DFT results

| crystal | system | theory | remark | net growth per cycle of platinum at a deposition temperature of 400 °C [atoms/nm²] | net growth per cycle of silicon at a deposition temperature of 400 °C [atoms/nm²] |
|---|---|---|---|---|---|
| thermal ALD of PtSi on Si-terminated PtSi(011) (axes b < a < c) from Pt(CH3)3Cp, then SiCl4, then H2 | doses: 10 Pa for 2 s then 100 Pa for 10 s then 100 Pa for 10 s, with 5 s purges | a mean-field microkinetic model on optB88-vdW//rev-vdW-DF2 (worse than guessing on published processes) | this model missed its lab check; the model has no sink for the precursor's carbon, so any that stays limits growth; saturation is unsure, as dense layers rebuild the surface; self-limited growth, off the film's composition | 1.3 | 0.036 |